Computed values

Compound & Case & Functional & Remark & Result \\
\hline
a-GaZnO (Ga:Zn = 2:1) & O atom (bonded to 2 Ga and 2 Zn; to 2 Ga and 1 Zn without the defect; 3.47 Å from the defect) at interstitial H (charge +1; as a hydroxyl; nearest metals Ga at 2.3 Å, Ga at 2.4 Å, Ga at 2.6 Å, Zn at 2.6 Å and Zn at 3.0 Å) & r2SCAN meta-GGA & such values missed their lab check; a learned potential made the glass & quadrupole coupling C_Q of ¹⁷O -3.14 MHz; field-gradient asymmetry η 0.63 \\
amorphous 3:2:1 indium-gallium-zinc oxide & O atom (bonded to 1 In and 2 Zn; 2.82 Å from the defect) at interstitial H (charge +1; as a hydroxyl; nearest metals Ga at 2.4 Å, Zn at 2.5 Å, Ga at 2.8 Å, Zn at 2.9 Å and Ga at 3.1 Å) & LAK on r2SCAN geometries & such values missed their lab check; a learned potential made the glass & quadrupole coupling C_Q of ¹⁷O -4.06 MHz \\
a-GaZnO (Ga:Zn = 5:1) & O atom (bonded to 2 Ga and 1 Zn at 1.83 to 1.92 Å), defect-free, quenched sample 8 & LAK on r2SCAN geometries & such values missed their lab check; a learned potential made the glass & quadrupole coupling C_Q of ¹⁷O 5.09 MHz \\
a-InGaO (In:Ga = 2:1) & O atom (bonded to 2 In and 2 Ga; 3.79 Å from the defect) at an O vacancy (charge +2; the missing O was bonded to 1 In and 2 Ga; nearest metals Ga at 2.1 Å, In at 2.2 Å, Ga at 2.6 Å, Ga at 2.8 Å and In at 3.6 Å) & r2SCAN meta-GGA & such values missed their lab check; a learned potential made the glass; includes a lasting rearrangement of the glass & quadrupole coupling C_Q of ¹⁷O 1.78 MHz; field-gradient asymmetry η 0.59 \\